Relaxed structures from a DFT study of an O vacancy near the interface of amorphous Al2O3 on ZnO(11-20)

They can include metastable forms and reference structures, such as a clean host or a free molecule. Learned potentials proposed many of the starting structures, and made any amorphous part.

A periodic cell (Al50O138Zn64), relaxed in HSE06:
252
Lattice="11.2082 0 0 0 10.4233 0 0 0 24.4161" pbc="T T T"
Zn 7.512 2.746 0.268
O 3.98 7.175 0.532
O 9.657 1.737 0.59
Zn 3.842 5.175 0.603
O 7.543 10.033 0.61
Zn 9.525 10.198 0.589
O 1.87 4.642 0.745
O 7.517 4.671 0.737
O 3.785 2.088 0.84
Zn 1.859 2.629 0.773
O 9.397 7.318 0.829
Zn 2.022 7.924 0.779
O 2.016 9.824 0.817
Zn 3.764 0.067 0.931
Zn 9.295 5.275 0.918
Zn 7.495 7.889 0.98
O 6.723 2.115 2.187
Zn 6.726 0.169 2.298
Zn 10.344 2.531 2.252
O 4.754 4.69 2.281
Zn 6.627 5.36 2.261
Zn 5.04 7.775 2.269
O 4.897 9.778 2.334
O 10.387 9.79 2.336
Zn 1.035 10.421 2.344
O 1.04 1.991 2.384
Zn 4.883 2.719 2.381
O 10.396 4.538 2.353
O 1.109 7.193 2.422
Zn 10.462 7.833 2.4
Zn 1.028 5.238 2.461
Zn 7.613 2.667 3.845
Zn 7.531 7.775 3.776
O 3.915 1.983 3.932
O 9.464 1.977 3.925
O 7.566 4.649 3.887
Zn 3.875 5.253 3.949
O 3.954 7.232 3.86
O 7.603 9.776 3.875
Zn 3.913 10.412 3.943
Zn 2.033 2.585 3.977
O 2.029 4.572 3.994
Zn 9.455 5.196 3.978
O 9.434 7.179 3.957
Zn 2.07 7.851 3.991
O 2.036 9.822 3.977
Zn 9.467 10.412 3.951
O 6.72 1.974 5.497
Zn 10.429 2.575 5.539
O 4.817 4.584 5.55
Zn 6.686 5.218 5.54
O 6.714 7.2 5.506
Zn 4.844 7.816 5.536
Zn 6.719 10.406 5.523
O 1.096 1.966 5.597
Zn 4.849 2.597 5.557
O 10.425 4.561 5.569
Zn 1.084 5.195 5.614
O 1.1 7.179 5.589
Zn 10.418 7.793 5.557
O 4.844 9.791 5.556
O 10.425 9.777 5.565
Zn 1.086 10.405 5.59
Zn 7.658 2.561 7.13
O 7.638 4.547 7.129
O 7.649 9.759 7.139
O 9.529 1.935 7.183
O 3.92 1.957 7.172
Zn 2.044 2.572 7.216
O 2.031 4.555 7.219
Zn 3.897 5.182 7.187
Zn 9.514 5.158 7.217
O 9.517 7.142 7.19
O 3.917 7.165 7.158
Zn 2.037 7.783 7.219
Zn 7.649 7.781 7.152
O 2.035 9.764 7.197
Zn 3.904 10.396 7.171
Zn 9.519 10.374 7.219
O 6.754 1.917 8.772
Zn 10.473 2.521 8.808
Zn 4.889 2.561 8.778
O 4.842 4.546 8.803
O 10.452 4.505 8.827
Zn 6.716 5.16 8.751
O 6.736 7.143 8.813
Zn 10.466 7.749 8.802
Zn 4.861 7.773 8.784
O 4.858 9.749 8.767
O 10.453 9.729 8.842
Zn 1.106 10.376 8.825
Zn 6.737 10.353 8.783
O 1.149 1.938 8.861
Zn 1.111 5.137 8.866
O 1.133 7.125 8.858
O 7.662 4.492 10.321
O 9.586 1.832 10.439
O 3.989 1.938 10.4
Zn 7.723 2.507 10.373
Zn 3.916 5.138 10.436
O 3.961 7.121 10.416
O 9.558 7.071 10.411
Zn 7.691 7.713 10.442
O 2.047 9.714 10.403
O 7.691 9.681 10.359
Zn 3.904 10.373 10.371
Zn 2.115 2.539 10.485
O 2.042 4.535 10.49
Zn 9.539 5.075 10.489
Zn 2.088 7.748 10.459
Zn 9.57 10.256 10.547
O 4.925 9.729 11.928
O 6.796 1.833 12.044
Zn 10.628 2.365 12.019
Zn 6.805 5.079 12.005
O 1.305 1.787 12.144
Zn 4.886 2.491 12.078
O 10.524 4.345 12.076
O 4.896 4.516 12.091
Zn 10.46 7.61 12.077
Zn 4.873 7.735 12.062
Zn 1.2 10.236 12.148
Zn 6.815 10.222 12.065
Zn 1.157 5.088 12.225
O 6.734 7.066 12.228
O 1.22 7.154 12.232
O 10.519 9.594 12.207
O 8.014 4.121 13.126
O 9.221 6.5 13.195
O 8.07 9.253 13.186
O 2.665 9.404 13.215
O 9.303 1.528 13.422
O 3.726 1.599 13.38
Al 7.759 2.443 13.434
O 2.466 4.168 13.394
O 3.749 6.777 13.403
Al 4.152 10.317 13.509
Al 9.661 4.816 13.642
Al 4.002 5.022 13.601
Al 7.857 7.553 13.577
Al 2.285 7.753 13.582
Al 2.177 2.395 13.756
Al 9.585 9.936 13.907
O 0.208 5.543 14.346
O 0.567 2.869 14.36
O 5.527 9.982 14.47
O 11.088 0.259 14.616
Al 10.389 1.946 14.849
O 6.789 1.997 14.825
O 9.933 8.331 14.831
O 4.914 4.211 14.857
O 9.515 3.704 15.076
O 1.353 8.116 15.087
Al 11.139 7.064 15.153
Al 1.278 4.344 15.297
O 7.519 7.315 15.328
Al 6.783 0.266 15.391
O 8.546 10.38 15.521
O 2.408 0.367 15.739
O 2.742 5.547 15.701
Al 0.977 9.852 15.715
O 2.505 2.986 15.781
Al 6.145 3.212 15.957
Al 3.775 4.146 16.257
O 6.853 4.848 16.262
O 4.977 7.696 16.342
Al 8.969 7.809 16.272
Al 6.313 6.523 16.431
O 10.127 1.826 16.609
O 10.294 6.66 16.642
Al 9.968 3.583 16.778
Al 3.152 1.505 16.867
O 4.64 2.677 16.93
O 0.351 4.381 16.864
Al 3.44 6.734 16.985
O 6.332 0.067 17.075
Al 9.446 0.192 17.087
O 11.079 9.734 17.212
O 7.255 2.739 17.363
O 4.526 5.356 17.481
Al 5.019 9.121 17.627
O 1.724 6.812 17.727
O 8.695 8.789 17.684
O 3.932 0.065 17.855
Al 7.41 4.562 17.921
Al 0.177 5.91 17.981
O 7.194 6.571 18.008
O 9.178 4.421 18.145
Al 7.019 1.25 18.235
O 3.861 7.896 18.406
O 2.156 1.611 18.458
O 8.674 0.738 18.623
O 2.769 4.161 18.912
Al 7.58 8.077 18.873
Al 11.093 9.037 18.864
Al 4.493 4.494 19.049
Al 1.323 3.056 19.139
O 10.685 7.314 19.131
Al 2.343 7.656 19.145
O 6.135 9.093 19.145
Al 2.832 0.139 19.197
O 6.248 4.163 19.241
O 1.624 9.251 19.301
O 10.867 2.388 19.382
O 0.374 4.75 19.394
Al 9.963 3.949 19.735
O 6.291 1.462 19.928
Al 9.681 1.266 20.09
O 10.382 9.956 20.2
O 8.642 2.779 20.316
Al 6.967 3.126 20.514
O 2.173 6.654 20.496
O 8.148 7.727 20.495
Al 5.725 10.242 20.45
Al 9.795 6.962 20.649
Al 2.332 4.819 20.695
O 3.92 10.299 20.657
O 4.194 4.745 20.797
O 1.757 3.059 20.91
O 9.478 5.229 20.899
O 6.881 4.367 21.806
O 11.027 7.637 21.772
O 6.636 9.632 21.845
O 1.383 0.154 22.028
O 10.13 1.183 21.976
Al 10.872 9.939 21.96
Al 5.295 5.075 22.11
Al 1.597 7.117 22.145
Al 7.109 7.776 22.123
Al 1.644 1.956 22.217
O 5.468 6.834 22.157
Al 3.145 10.107 22.338
O 1.83 5.301 22.383
Al 8.654 4.944 22.486
O 2.943 8.272 22.544
O 3.303 1.562 22.722
O 8.488 6.78 22.759
O 8.793 3.328 23.149
Al 10.115 2.265 23.383
Al 4.593 7.919 23.413
O 10.151 9.232 23.432
O 0.674 2.716 23.517
O 4.635 4.157 23.5
O 6.13 1.564 23.637
O 10.31 5.346 23.605
Al 10.193 7.381 23.55
O 4.532 9.8 23.572
Al 6.37 10.149 23.614
Al 4.559 2.381 23.668
Al 0.849 5.157 23.794
O 6.411 8.225 23.826
O 0.867 7.029 23.924

A periodic cell (Al100O277Zn128, charge +2), relaxed in HSE06:
505
Lattice="11.2082 10.4233 0 -11.2082 10.4233 0 0 0 24.4161" pbc="T T T"
Zn -3.625 12.6 0.207
Zn 7.377 13.234 0.212
Zn 7.646 7.263 0.332
O -3.68 10.496 0.44
Zn -3.671 7.147 0.527
O -7.241 7.205 0.502
O 3.952 7.177 0.494
Zn 9.518 10.179 0.544
O 7.569 10.318 0.454
O -1.3 1.69 0.585
Zn 3.82 5.162 0.588
Zn -1.697 10.127 0.565
O -1.432 12.107 0.598
Zn 3.83 15.632 0.606
O 1.872 4.625 0.729
O -3.694 4.869 0.672
Zn 1.899 7.922 0.722
O 1.868 15.073 0.74
Zn 1.861 2.625 0.77
O -1.702 7.229 0.795
O -9.204 9.813 0.813
O -7.414 12.513 0.778
O 3.782 12.545 0.821
Zn 1.869 13.091 0.805
O -1.641 17.773 0.771
Zn 2.005 18.34 0.767
Zn -1.804 5.153 0.895
O 2.055 9.791 0.87
Zn -7.469 10.503 0.881
Zn 3.763 10.563 0.88
Zn -1.794 15.674 0.904
O -3.699 15.872 0.89
O 6.735 12.594 2.138
O -4.458 12.708 2.137
Zn -6.346 7.858 2.24
Zn 4.436 7.967 2.191
Zn -4.465 10.543 2.232
Zn 6.783 10.587 2.179
Zn -0.81 2.492 2.269
O 4.7 4.618 2.276
O -4.528 7.191 2.313
O -0.83 9.752 2.315
O 4.905 9.823 2.31
O 10.375 9.793 2.333
O -6.317 9.867 2.312
Zn -10.179 10.414 2.34
Zn -0.82 12.909 2.277
Zn -4.579 15.09 2.3
O 4.708 15.089 2.282
O 1.104 1.978 2.396
O -0.786 4.499 2.38
Zn -4.601 5.185 2.351
Zn 1.05 5.226 2.445
O 1.13 7.184 2.427
Zn -0.757 7.79 2.395
Zn 1.029 10.394 2.365
O 1.079 12.383 2.39
Zn -6.416 13.036 2.373
Zn 4.868 13.131 2.383
O -0.8 14.915 2.357
O 1.125 17.613 2.429
Zn -0.719 18.276 2.393
Zn 1.043 15.667 2.457
O -3.604 9.842 3.843
O 7.6 9.813 3.844
Zn 7.63 13.055 3.848
O -1.722 1.979 3.934
O -3.605 4.598 3.938
O -7.279 7.243 3.884
O 3.943 7.213 3.87
Zn -3.581 7.827 3.897
Zn 9.512 10.445 3.946
O -1.695 12.36 3.94
O 3.929 12.409 3.941
Zn -3.546 12.962 3.929
Zn 2.032 2.583 4.011
O 2.027 4.57 4.002
Zn -1.731 5.181 4.002
Zn 3.873 5.218 3.959
O -1.716 7.164 3.989
Zn 2.014 7.833 4.041
O -9.187 9.817 3.981
O 2.05 9.8 3.987
Zn -7.311 10.396 3.963
Zn -1.705 10.373 3.959
Zn 3.912 10.441 3.965
O -7.292 12.389 3.963
Zn 2.044 13.008 3.996
O -3.595 14.964 3.961
O 2.023 14.987 3.994
Zn -1.727 15.569 3.993
Zn 3.866 15.689 3.957
O -1.691 17.563 3.98
Zn 2.058 18.272 4.016
Zn 7.844 7.976 4.277
O 4.827 4.576 5.55
O 4.852 9.775 5.545
Zn -4.495 10.376 5.543
Zn 6.698 10.446 5.542
O -4.492 12.367 5.531
O 6.724 12.403 5.496
O 4.826 15.021 5.546
O 1.096 1.955 5.615
Zn -0.774 2.577 5.57
O -0.774 4.553 5.595
Zn -4.506 5.223 5.566
Zn 1.091 5.174 5.639
O -4.48 7.203 5.555
O 1.113 7.157 5.632
O 6.715 7.166 5.568
Zn -6.356 7.798 5.553
Zn -0.771 7.774 5.608
Zn 4.84 7.811 5.558
O -6.365 9.776 5.556
O -0.768 9.759 5.576
O 10.413 9.75 5.563
Zn -10.123 10.399 5.606
Zn 1.1 10.393 5.613
O 1.12 12.373 5.607
Zn -6.357 13.007 5.588
Zn -0.752 12.979 5.575
Zn 4.856 13.044 5.571
O -0.766 14.965 5.586
Zn -4.51 15.593 5.577
Zn 1.105 15.593 5.635
O 1.137 17.576 5.62
Zn -0.708 18.196 5.626
O -3.564 4.542 7.149
O -3.55 9.75 7.145
O 7.645 9.733 7.117
Zn 7.665 12.988 7.146
O -1.681 1.917 7.19
Zn 2.047 2.556 7.243
O 2.042 4.538 7.233
Zn -1.69 5.152 7.245
Zn 3.902 5.166 7.205
O -1.685 7.133 7.221
O 3.93 7.15 7.164
O -7.275 7.156 7.177
Zn -3.552 7.771 7.207
O 2.05 9.75 7.207
O -9.175 9.753 7.202
Zn -7.302 10.38 7.184
Zn -1.68 10.358 7.238
Zn 3.913 10.388 7.181
Zn 9.518 10.362 7.232
O -1.669 12.343 7.195
O -7.287 12.365 7.184
O 3.939 12.368 7.169
Zn -3.538 12.963 7.169
Zn 2.063 12.982 7.238
O -3.559 14.951 7.157
O 2.048 14.961 7.231
Zn -1.683 15.56 7.24
Zn 3.91 15.601 7.203
O -1.692 17.55 7.2
Zn 2.051 7.771 7.261
Zn 7.653 7.762 7.267
Zn 2.065 18.198 7.257
Zn -0.735 2.508 8.823
O -0.751 4.49 8.841
O 4.845 4.529 8.808
Zn -4.488 5.154 8.775
O -4.468 7.133 8.847
Zn -0.733 7.739 8.835
Zn -6.338 7.766 8.81
Zn 4.856 7.76 8.81
O -6.346 9.741 8.772
O 4.867 9.733 8.763
Zn -4.467 10.339 8.801
Zn 6.743 10.343 8.791
Zn -10.104 10.363 8.84
Zn 1.113 10.364 8.842
O -4.452 12.326 8.789
O 6.761 12.324 8.77
Zn -0.724 12.931 8.829
Zn -6.318 12.966 8.797
Zn 4.897 12.975 8.789
O -0.746 14.914 8.839
O 4.85 14.956 8.808
Zn -4.492 15.557 8.784
Zn -0.734 18.158 8.829
O -0.759 20.136 8.841
O 1.147 1.922 8.873
Zn 1.114 5.122 8.884
O 1.139 7.11 8.879
O 6.727 7.117 8.862
O -0.747 9.718 8.853
O 1.159 12.347 8.867
Zn 1.121 15.547 8.879
O 1.136 17.535 8.87
O -3.54 4.478 10.332
O -3.537 14.898 10.338
O -1.622 1.819 10.446
Zn 3.915 5.124 10.445
O -7.247 7.111 10.427
O -1.646 7.06 10.432
O 3.958 7.106 10.428
O -9.162 9.702 10.409
O -3.509 9.673 10.37
O 2.054 9.701 10.411
O 7.694 9.668 10.357
Zn -7.306 10.361 10.38
Zn 3.907 10.362 10.374
O -1.616 12.245 10.45
O -7.221 12.348 10.409
O 3.994 12.348 10.4
Zn -3.478 12.916 10.392
Zn 7.726 12.92 10.381
Zn 3.92 15.553 10.442
O -1.651 17.481 10.422
Zn 2.114 2.527 10.502
O 2.045 4.521 10.499
Zn -1.665 5.065 10.507
Zn -3.511 7.707 10.476
Zn 2.088 7.736 10.486
Zn 7.692 7.703 10.491
Zn 2.122 12.953 10.498
O 2.049 14.946 10.495
Zn -1.663 15.486 10.505
Zn 2.091 18.16 10.478
Zn -1.632 10.248 10.564
Zn 9.571 10.246 10.558
O -6.282 9.722 11.931
O 4.926 9.72 11.925
Zn -0.581 2.361 12.027
Zn -4.399 5.076 12.016
O 6.797 12.249 12.045
Zn -0.577 12.784 12.033
Zn -4.4 15.495 12.02
O -0.683 4.34 12.089
Zn -0.746 7.606 12.097
Zn -6.332 7.73 12.075
Zn 4.872 7.729 12.075
Zn -4.394 10.216 12.077
Zn 6.814 10.218 12.071
O -4.409 12.248 12.053
Zn -6.319 12.903 12.085
Zn 4.889 12.907 12.082
O -0.68 14.764 12.087
O -6.306 14.929 12.089
O 4.903 14.931 12.089
Zn -0.748 18.026 12.091
O 1.302 1.78 12.155
Zn 1.157 5.081 12.237
O -4.47 7.062 12.244
O 1.22 7.146 12.248
O 6.733 7.058 12.243
O -0.682 9.59 12.219
Zn -10.008 10.23 12.159
Zn 1.205 10.23 12.16
O 1.306 12.205 12.15
Zn 1.159 15.506 12.23
O 1.219 17.568 12.241
O -0.687 20.01 12.21
O -3.192 4.12 13.135
O -3.19 14.541 13.136
O -1.982 6.502 13.22
O 8.075 9.247 13.181
O -3.132 9.253 13.193
O -8.542 9.396 13.218
O 2.669 9.397 13.222
O -1.988 16.922 13.208
O 2.47 4.164 13.396
O 3.751 6.771 13.41
O -7.481 12.018 13.384
O -1.903 11.951 13.432
O 3.726 12.018 13.381
O 9.301 11.952 13.425
Al -3.447 12.863 13.441
Al 7.758 12.865 13.436
O 2.47 14.588 13.39
O 3.75 17.195 13.407
Al -7.058 10.312 13.511
Al 4.154 10.312 13.506
Al 4.005 5.015 13.592
Al -3.349 7.556 13.594
Al 7.856 7.552 13.591
Al 2.288 7.747 13.597
Al 4.005 15.44 13.591
Al 2.286 18.169 13.59
Al -1.547 4.815 13.655
Al -1.545 15.238 13.653
Al 2.179 2.391 13.765
Al 2.178 12.82 13.755
Al -1.618 9.941 13.915
Al 9.584 9.936 13.908
O 0.571 2.869 14.372
O 0.208 5.54 14.363
O 0.57 13.294 14.365
O 0.205 15.964 14.36
O -5.677 9.98 14.466
O 5.535 9.981 14.459
O -0.122 0.26 14.614
O -0.117 10.688 14.628
O -1.273 8.342 14.848
O -4.426 12.427 14.829
O 6.781 12.427 14.825
O -1.282 18.756 14.84
Al -0.82 1.948 14.851
Al -0.817 12.373 14.859
O -6.295 14.642 14.858
O 4.911 14.637 14.855
O -1.69 3.705 15.087
O 1.351 8.118 15.098
O -1.691 14.129 15.087
O 1.35 18.542 15.092
Al -0.074 7.067 15.155
Al -0.074 17.49 15.156
Al 1.275 4.342 15.306
O -3.69 7.333 15.344
O 7.507 7.325 15.339
Al 1.272 14.766 15.305
Al -4.424 10.693 15.383
Al 6.781 10.694 15.383
O -2.663 10.386 15.528
O 8.541 10.383 15.516
O 2.728 5.555 15.713
Al -10.229 9.859 15.71
Al 0.978 9.856 15.726
O -8.797 10.8 15.728
O 2.729 15.975 15.704
O 2.518 2.992 15.777
O 2.416 10.784 15.756
O 2.511 13.412 15.778
Al -5.061 13.654 15.952
Al 6.145 13.652 15.95
Al 3.775 4.169 16.255
O -4.359 4.866 16.256
O -6.238 7.712 16.33
O 4.966 7.723 16.337
Al -2.239 7.82 16.285
Al 3.773 14.586 16.251
O -4.354 15.289 16.258
Al -2.247 18.23 16.277
Al -4.905 6.538 16.433
Al 6.289 6.534 16.438
O -1.085 1.824 16.61
O -0.921 6.657 16.644
O -1.082 12.255 16.62
O -0.924 17.076 16.643
Al -1.245 3.579 16.789
Al -1.25 14.009 16.79
O 0.36 4.362 16.893
Al -8.057 11.948 16.853
Al 3.148 11.949 16.864
O 0.354 14.789 16.888
Al 3.427 6.76 16.978
O -6.566 13.14 16.958
O 4.639 13.133 16.954
Al 3.43 17.175 16.973
O -4.882 10.502 17.067
O 6.325 10.499 17.067
Al -1.767 10.627 17.089
Al 9.44 10.618 17.077
O -0.135 9.753 17.228
O -0.132 20.169 17.209
O -3.945 13.181 17.355
O 7.26 13.18 17.353
O 4.544 5.398 17.464
O 4.528 15.806 17.47
Al -6.198 9.137 17.604
Al 5.007 9.145 17.613
O 1.713 6.834 17.723
O -2.508 8.8 17.704
O 8.699 8.799 17.688
O 1.714 17.248 17.719
O -7.274 10.515 17.847
Al -3.8 4.581 17.911
O 3.942 10.529 17.875
Al -3.801 15.006 17.914
Al 0.174 5.927 17.971
O -4.017 6.582 18.013
Al 0.174 16.344 17.972
O -4.018 17.009 18.011
O -2.036 4.438 18.145
Al -4.2 11.692 18.213
Al 7.01 11.692 18.215
O -2.039 14.854 18.158
O -7.365 7.927 18.384
O 3.837 7.937 18.392
O -9.071 12.054 18.426
O 2.126 12.054 18.437
O -2.546 11.183 18.627
O 8.663 11.174 18.614
O 2.758 4.196 18.857
Al -3.635 8.084 18.88
Al 7.574 8.094 18.868
Al -0.136 9.075 18.883
O 2.756 14.603 18.886
Al -0.127 19.484 18.859
Al 4.494 4.491 19.005
Al 4.493 14.91 19.015
Al 1.302 3.09 19.071
O -0.525 7.346 19.12
Al 2.324 7.689 19.135
O -5.084 9.094 19.129
O 6.122 9.099 19.143
Al 1.295 13.506 19.1
O -0.527 17.759 19.117
Al 2.333 18.102 19.129
Al -8.396 10.587 19.17
Al 2.807 10.594 19.185
O -4.959 14.601 19.234
O 6.249 14.601 19.231
O -0.363 2.423 19.341
O -9.598 9.272 19.302
O 1.603 9.283 19.322
O 0.356 4.793 19.409
O -0.369 12.837 19.385
O 0.35 15.204 19.407
Al -1.262 3.972 19.731
Al -1.264 14.394 19.745
O -4.934 11.903 19.9
O 6.273 11.905 19.904
Al -1.556 11.72 20.083
Al 9.67 11.722 20.056
O -0.846 9.997 20.24
O 10.373 9.988 20.203
O -2.578 2.793 20.331
Al -5.513 10.263 20.404
Al 5.686 10.273 20.415
O -2.582 13.221 20.377
O 2.181 6.676 20.481
O -3.053 7.723 20.513
O 8.156 7.735 20.499
Al -4.273 13.552 20.506
Al 6.947 13.555 20.5
O 2.191 17.083 20.472
Al 2.328 4.837 20.637
Al -1.403 6.94 20.607
O -7.31 10.332 20.633
Al -1.399 17.371 20.614
O 3.885 10.34 20.657
Al 2.34 15.25 20.653
O 1.75 3.08 20.839
O 4.195 4.754 20.754
O 4.201 15.174 20.766
O -1.785 5.231 20.904
O 1.74 13.497 20.87
O -1.778 15.657 20.922
O -4.347 4.362 21.811
O -0.204 7.533 21.774
O -4.6 9.635 21.786
O 6.601 9.659 21.81
O -4.342 14.799 21.809
O -0.177 17.959 21.765
Al -0.335 20.457 21.944
O -1.042 1.271 21.962
Al 7.067 7.833 22.049
Al -0.372 10.028 21.991
O -9.837 10.63 22.01
O -1.105 11.69 22.026
Al 5.275 5.112 22.074
Al 1.595 7.085 22.134
Al -4.112 7.812 22.095
O 1.337 10.636 22.066
Al 5.28 15.526 22.088
Al 1.629 17.516 22.125
Al 1.618 2.014 22.162
O -5.735 6.861 22.185
O 5.448 6.878 22.152
Al 1.599 12.442 22.202
O 1.877 5.281 22.345
Al -8.087 10.14 22.299
Al 3.103 10.147 22.323
O 1.878 15.705 22.353
Al -2.605 4.919 22.491
O -8.272 8.299 22.51
O 2.904 8.304 22.545
Al -2.625 15.364 22.494
O -7.953 12.031 22.691
O 3.237 12.035 22.728
O -2.827 6.744 22.849
O -2.854 17.193 22.815
O -2.475 3.312 23.241
Al -1.082 2.31 23.395
Al -6.627 7.963 23.393
Al 4.565 7.976 23.386
O -1.054 9.197 23.406
O -5.157 12.029 23.398
Al -1.1 12.779 23.425
O -2.507 13.821 23.413
O -1.007 19.662 23.373
O 0.683 2.893 23.451
O -0.9 5.284 23.534
Al -0.958 7.32 23.523
O -6.701 9.831 23.535
O 4.505 9.852 23.542
Al -4.877 10.197 23.518
O 6.056 12.078 23.526
O 0.653 13.308 23.491
O -6.584 14.634 23.478
O 4.611 14.641 23.493
O -0.894 15.768 23.547
Al -0.867 17.821 23.524
Al 6.36 10.238 23.563
Al -6.685 12.858 23.586
Al 4.5 12.872 23.623
Al 0.853 4.985 23.702
Al 0.86 15.476 23.726
O -4.769 8.327 23.838
O 6.375 8.318 23.844
O 0.873 6.946 23.892
O 0.928 17.405 23.896
